Simulation summary

According to r2SCAN-D4//ωB97X-D3(BJ), the gas-phase silylation Pt(acac)2 + SiH4 → Pt(SiH3)(acac) + Hacac (Hacac: acetylacetone (enol), acac: acetylacetonate) (remark: not checked against measurements; a species has a lower, rearranged form) has a ΔH_rxn at 298 K of 110.5 kJ/mol.
At the rev-vdW-DF2 level, *SiSiSi → *Si₂ + *Si over Rh(111) (remark: not checked against measurements; an adsorbate's atoms are at most weakly bonded to each other) shows a reaction energy with each species adsorbed separately of -0.12 eV.
According to r2SCAN ΔSCF, F on C's site in 4H-SiC [P63mc] (4H polytype, charge -1, on the C site with 4 Si at 1.88 to 1.90 Å, atom: Si with 3 C at 1.85 Å and 3 Si at 2.50 to 2.52 Å, 2.5 Å from the defect) (remark: such values missed their lab check; the frozen core may make Si's shifts 10 to 20% too large) has a Si 2p core-level shift relative to the same site in the perfect crystal of -1.52 eV, a Si 2p BE shift referenced to the mean over Si sites in the pristine host of -1.51 eV, an initial-state contribution to the Si 2p core-level shift relative to the same site in the perfect crystal of -1.06 eV and a screening contribution to the Si 2p binding-energy shift with respect to the corresponding site in the pristine crystal of -0.46 eV.
At the HSE06 level, In on Si's site next to Sn on Si's site in diamond cubic Si [Fd-3m] (charge 0, spin 1/2, about C3v symmetry, nucleus: Si with 4 Si at 2.35 to 2.36 Å, 5.86 Å from the atom with the most spin, mean of 3 alike) (remark: the isotropic part lacks core polarization) shows an eigenvalue of A(²⁹Si) closest to zero of -4.26 MHz, a ²⁹Si A-tensor principal component of second-largest magnitude of -4.58 MHz and a ²⁹Si A-tensor eigenvalue of greatest magnitude of -10.7 MHz.
At the r²SCAN level, Ga-substituted wurtzite Al₀.₇₅Sc₀.₂₅N (16.7% cation-site substitution) ((0001) film, εxx = εyy = -3%, single SQS cell (Al₂₈Sc₁₂Ga₈N₄₈), single ferroelectric domain) (remark: not checked against measurements) shows a C11 of 358 GPa, a C12 of 172 GPa, a C13 of 132 GPa, a C33 of 338 GPa and a C44 of 81 GPa.
At the rev-vdW-DF2 level, SiI₃OCH(CH₃)₂ adsorbed on C49 TiSi₂(021) with Si termination (a < c < b setting) shows an adsorption-induced change in zero-point energy of 0 eV, a total net Bader charge summed over the adsorbate atoms of -0.16 e, an adsorption-induced work function change at a coverage of one adsorbate per 1.36 nm² of -0.39 eV and a highest harmonic wavenumber of the adsorbate of 3022 1/cm.
At the LDA level, wz-AlN:Mg,Hf with 12.5% Mg and 12.5% Hf as percentages of all cation sites (zero external stress, random alloy modelled by one Al₃₆Mg₆Hf₆N₄₈ SQS) (remark: not checked against measurements) shows an a lattice parameter of 3.193 Å and a cell length c of 4.953 Å.
At the PBEsol level, interstitial F at the coincidence interface of tetragonal MoSi2(110) with β-Si3N4(0001) (one solute per 0.53 nm² of interface, lattice-matched at 3:1 surface cells with a 29.9° twist, mismatch strain of 3.1% and 2.8% taken up by Si₃N₄) (remark: not checked against measurements; an idealized interface, with no sites tried inside the Si3N4) shows a lowest segregation energy relative to an interstitial site in bulk MoSi₂ (negative = favored) of -4.87 eV.
According to B3LYP-D4/C-PCM, the aqueous cleavage of the P-O bond of PO(OH)2-OPO(OH)2 (a cluster model of phosphosilicate glass) by water (helped by H3PO4) (3 further explicit waters, etchant at 1 mol/L, direct path with no adduct) (remark: this method missed its lab check) has a ΔG at 25 °C from the lower to the upper of the two points defining the ωB97M-V barrier of 119.8 kJ/mol.
At the HSE06 on r2SCAN+rVV10 geometries level, a 4-layer stack of InSe in AbbA CaaC AbbA BccB stacking (stacking sequence read from the bottom up, capital letters denote anions) (remark: not checked against measurements) shows a CBM weight on layer 1 from the bottom of 19 %, a CBM weight on layer 2 from the bottom of 29 %, a CBM weight on layer 3 from the bottom of 31 % and a CBM weight on layer 4 from the bottom of 20 %.
At the transition-state theory on rev-vdW-DF2//r2SCAN+rVV10 level, the reaction Mo(CO)6 → Mo(CO)5* + CO at a full inhibitor layer of butanoic acid (bound by nPrCOOH + NH2* → C4H7O2* + NH3; 4.3 per nm²), less one molecule per cell, on amorphous Si3N4 with 4.3 NH2 and 4.3 NH per nm² (1.16 nm² cell, gas at 10 Pa) (remark: not checked against measurements; an unconfirmed saddle; its edge-sharing tetrahedra may be unusually reactive; one patch of a glass that a learned potential made; the slab has a lower form; with estimated vibrations) shows a log10[k(250 °C)/s⁻¹] for the adsorbed precursor state reacting of -5.3.
At the r2SCAN with a full core hole level, an O atom (neighbours Ga at 1.79 Å (which has 4 O), In at 2.08 Å (5 O), In at 2.12 Å (6 O)) in a-InGaO (In:Ga = 3:1) (defect-free, melt-quenched sample 2, broadened by 1 eV, energy scale aligned to the experimental peak of ZnO) (remark: such values missed their lab check; a learned potential made the glass) shows an onset energy of the oxygen K-edge NEXAFS spectrum at the 0.25 Mb level of 532.09 eV, an O K-edge absorption centroid position in the 528–548 eV window of 538.62 eV, an oxygen K-edge absorption peak energy (1st of 4 peaks) of 533.9 eV, an O K-edge XAS peak position (peak 2 of 4) of 537.4 eV, an energy of the 3rd of 4 peaks in the O K-edge XAS spectrum of 540.3 eV and a position of the 4th of 4 absorption peaks at the O K edge of 543.4 eV.
According to DD-PBE0 on HSE06 geometries, H at an interstitial site (Hᵢ) in h-boron nitride [P6₃/mmc, no. 194] (at the measured lattice, charge 0, spin 1/2, about C3v symmetry, nucleus: N with 3 B at 1.45 Å, 2.0 Å from the atom with the most spin) (remark: this charge is never the stable one) has an isotropic part of the nitrogen-14 hyperfine tensor of 14.1 MHz, a ¹⁴N dipolar HFCC A_dip (A∥ = A_iso + 2A_dip) of 4.72 MHz, a ¹⁴N quadrupole coupling constant e²qQ/h of 0.23 MHz and a spin-up minus spin-down electron count in the atom's Voronoi cell of 0.082 electrons.
According to B2GP-PLYP-D3(BJ)//ωB97X-D3(BJ), the gas-phase ion-pair formation e⁻ + MoCp(CO) → MoCp⁻ + CO⁺ + e⁻ (remark: not checked against measurements; a ground state's spin is unsure; spin-contaminated) has a minimum energy thermochemically required for the reaction at 0 K of 15.59 eV.
At the ωB97M-V//r2SCAN+rVV10 level, GaMe3 adsorbed on diamond(100)-(2×1), with one H on each dimer atom (adsorbed without dissociation, 0.99/nm²) (remark: not checked against measurements) shows an energy of adsorption, negative when adsorption is favorable of -0.52 eV.
According to HSE06 on r2SCAN geometries, a Zn atom (with a share of the trapped electrons; neighbours O at 1.94, 2.03 and 2.13 Å; nearest metal Zn at 2.40 Å; 3.83 Å from the defect) at an O vacancy holding one H (charge -1; as H on metal; the missing O was bonded to 2 In and 2 Zn; nearest metals Zn at 1.8 Å, In at 2.0 Å, In at 2.3 Å, Zn at 2.4 Å and Zn at 3.3 Å) in a-InZnO (In:Zn = 1:3) (remark: such values missed their lab check; a learned potential made the glass; it may ionize in a larger cell; metals trap two of the electrons, and in HSE06 such forms are almost never as stable as charge +1) has a zinc-67 quadrupolar coupling C_Q of 17.4 MHz and a quadrupolar asymmetry of 0.32.
According to LAK, Mg on the Al site of an amorphous Al₂O₃ film stacked between Mo(110) electrodes (2.9 Å from the outermost electrode plane at interface 1, site bonded to 4 O, 8.9×10¹³ cm⁻²) (remark: one site in one model; includes another atom's leaving its site) has a defect-induced gain in Bader electrons of the electrode of -0.61 and a Bader charge of the Mg atom of 1.76 e.
At the rev-vdW-DF2 level, the reaction cyclo[CH(SiH)CHCHCHCH]* → cyclo[CH(Si)CHCHCHCH]* + H* on Co/Si-terminated CoSi(100) (remark: not checked against measurements) shows a reaction energy with each species adsorbed separately of 0.28 eV.
At the PBEsol on rescaled r2SCAN geometries level, a free-standing 0.78 nm thick (111) film of RuAl [Pm-3m] (9 atomic layers, both faces Al-terminated, with 6.5 H atoms/nm² adsorbed in an ordered layer on the top face) (remark: not checked against measurements) shows a [E(slab + n H) − E(slab) − (n/2) E(H₂)]/n without ZPE of -1.02 eV.
At the r2SCAN ΔSCF level, the vacancy-O pair (VSi–ON) in sinoite (disilicon dinitride oxide) (charge -1, atom: Si with 2 O at 1.62 Å and 2 N at 1.71 to 1.73 Å, 1.6 Å from the defect) (remark: such values missed their lab check; the frozen core may make Si's shifts 10 to 20% too large) shows a Si 2p binding energy shift with respect to the pristine bulk of -0.20 eV, an initial-state contribution to the Si 2p core-level shift relative to the perfect crystal of -0.35 eV and a final-state relaxation contribution to the Si 2p BE shift from the perfect-lattice value of 0.15 eV.
According to r2SCAN on r2SCAN+rVV10 geometries, reacted HBr (split into Br (on Al and Ni) and H (on Ni)) on clean NiAl(110) (at a coverage of 1.08/nm²) (remark: other products may be lower) has a work function with the adsorbate present of 4.66 eV.
At the r²SCAN level, an O vacancy decorated with 2 F atoms close to the a-Al₂O₃/bixbyite-In₂O₃(001) interface (in bixbyite In₂O₃, 2.4 Å from interface 1) (remark: one site in one model; not checked against measurements) shows a binding energy (positive if bound) relative to 2 separate atoms of interstitial F 7.2 Å into the bixbyite In2O3 (Fermi level at the VBM of bixbyite In2O3) of 1.64 eV, a binding energy (positive if bound) relative to 2 separate atoms of interstitial F 7.2 Å into the bixbyite In2O3 (Fermi level at mid-gap of bixbyite In2O3) of 3.88 eV and a binding energy (positive if bound) relative to 2 separate atoms of interstitial F 7.2 Å into the bixbyite In2O3 (Fermi level at the CBM of bixbyite In2O3) of 3.88 eV.
At the LDA on r2SCAN+rVV10 geometries level, Sc in place of Al at the 180° domain wall on (21-30) in wurtzite AlN (an IDB* with a kink every 2½ cells, whose step moves those kinks, charge 0, one defect per 123 Å² of wall) (remark: not checked against measurements) shows a migration barrier for the domain-wall step through the defect, easier direction of 1.227 eV, an energy barrier for the DW to step through the point defect, hard direction of motion of 1.235 eV, a highest overall energy barrier for domain-wall motion past the defect in the easier direction of 1.544 eV, a highest overall energy barrier for domain-wall motion past the defect in the harder direction of 1.617 eV and an Eb of the pristine domain wall (same wall area) of 1.448 eV.
According to one-shot HSE06 on r2SCAN+rVV10 orbitals and geometries, a free-standing (001) slab of polar orthorhombic (Pca21) HfO₂ with 6 cation layers (polar axis c, with 2 × (O added as a peroxide) on each face per 26 Å² cell, faces named by its polarization as cut) (remark: not checked against measurements; the film left that phase as it relaxed, and what it became depends on the search) has a surface excess energy per unit area relative to the parent crystal and gaseous O₂ at 0 K, averaged over both sides of 1.993 J m⁻² and a relative energy ΔE taking the bulk m-phase (P21/c) and isolated O₂ at 0 K as zero of 615.2 meV per cation.
According to r²SCAN, F at the [11̄0]-tilt Σ11 (113) symmetric grain boundary in fcc Ir (taking the place of iridium atoms, 1.17 solute atoms per square nanometre) has a smallest distance between an fluorine atom and any iridium atom of 2.04 Å, a Bader-analysis charge state of the fluorine solute (negative = electrons gained) of -0.65 e and a Δδn (normal expansion, relative to clean GB) of -0.01 Å.
According to BEEF-vdW + harmonic transition-state theory on rescaled rev-vdW-DF2 geometries and vibrations, inward diffusion of F at the Si-terminated CoSi2(111) surface (the most weakly bound atom of an adsorbed layer of 10.1 F atoms/nm² (5 per cell), with the others left on the surface, from its most stable site up to 2.58 Å deep to that 2.58 to 5.16 Å deep) (remark: not checked against measurements; the thin clean slab is slightly more stable with its upper planes slid; a whole plane shifted sideways, so it may depend on the slab's size; metastable, as a structure with a displaced host atom lies lower) has a log10 k (k in s⁻¹) at 200 °C of 7.5, a log10 k (k in s⁻¹) at 300 °C of 8.4 and a log10 k (k in s⁻¹) at 400 °C of 9.0.
At the ωB97M-V/C-PCM//B3LYP-D4 level, hydrolytic cleavage of the germanium–silicon bond of the SiGe model compound GeH₃-SiH₃ by H2O in an aqueous medium (in neat water with 3 additional explicit waters, direct route without adduct formation) (remark: this method missed its lab check; in ωB97M-V/SMD it lies below a neighboring minimum, so is no barrier from that side) shows a ΔG(separated reactants → TS2) at 25 °C with 2 H transfers in TS2 of 188.5 kJ/mol.
At the ωB97X-D3(BJ) level, the transition state of the gas-phase reaction HfCp2Cl2 + Si(OH)(CH3)(OSiH3)2 → Hf(OSi(CH3)(OSiH3)2)Cp2Cl + HCl (singlet path; second reactant: a molecular model of a silanol beside a methyl; surface modeled: a low-k organosilicate) shows a modulus of the imaginary frequency ω‡ of 96 1/cm and a Σq_Hirshfeld (atoms of reactant 1) of 0.05 e.
At the vdW-DF2 level, MoO₂Cl₂ on clean Cu(100) (adsorbed without dissociation, 0.99/nm²) (remark: the same calculation in r2SCAN+rVV10 missed its lab check; at best metastable, as a reacted form is lower in r2SCAN+rVV10) shows an energy of adsorption, negative when adsorption is favorable of -0.85 eV.
At the PBE0-D3(BJ)/SMD//B3LYP-D4 level, the aqueous oxidation of the Si-Si bond of SiF-Si under the dimer of a nine-atom cage cut from Si(100) and capped with H (a cluster model of silicon) by peracetic acid (3 further explicit waters, etchant at 1 mol/L, multistep oxidation) (remark: this method missed its lab check) shows a Gibbs free energy of association of the separated reactants into the reactant complex at 25 °C of 29.4 kJ/mol, a ΔG at 25 °C from the separated reactants to the first transition state (Si–O bond formation with hydrogen transfer) of 66.1 kJ/mol, a ΔGIM relative to the sum of the isolated reactants (adduct intermediate, T = 25 °C) of 62.8 kJ/mol, a relative Gibbs energy of TS2 at 25 °C (forming Si-O, breaking Si-Si and O-O, transferring H, separated reactants = 0) of 67.7 kJ/mol and a Gibbs free energy of the product complex relative to the separated reactants at 25 °C of -463.9 kJ/mol.
At the scalar-relativistic MP2 level, an isolated pair of neutral Cr and Pd atoms (lowest electronic state found, classical scattering by the repulsive part of the potential, by centre-of-mass energy) (remark: not checked against measurements; less sure, as one determinant describes the pair poorly) shows a σm at 100 eV of 3.79 Å², a σm at 300 eV of 2.43 Å², a σm at 1000 eV of 1.37 Å² and a σm at 3000 eV of 0.725 Å².
According to HSE06 ΔSCF on r2SCAN geometries, an In atom (with a share of the trapped electrons; neighbours O at 2.04, 2.19 and 2.22 Å; nearest metal Ga at 2.63 Å; 2.53 Å from the defect) at an O vacancy holding one H (charge -1; as H on metal; the missing O was bonded to 1 In and 3 Ga; nearest metals Ga at 2.0 Å, Ga at 2.2 Å, Ga at 2.5 Å, In at 2.5 Å and In at 2.9 Å) in InGaZnO₄ with an amorphous structure (remark: not checked against measurements; a learned potential made the glass; metals trap two of the electrons, and in HSE06 such forms are almost never as stable as charge +1; without the cell's charged background, about 0.2 eV higher per unit of positive charge) has a ΔEB(In 3d) with respect to the pristine-film In average of 0.14 eV.